1. tetragonal Co2GaIr2Mn2Si (space group P-4m2, no. 115): r2SCAN+rVV10 mean density of states in a window of roughly ±0.4 eV centred on E_F 0.375 states/eV per atom, spin polarization ratio near the Fermi energy 59.82 %, highest spin magnetic moment among all atomic sites 3.498 μB